Calculated properties

According to r²SCAN+D3(BJ)-ATM, ScAlN2 [R-3m] has an orientationally averaged electronic relative permittivity ε_r,∞ of 7.147.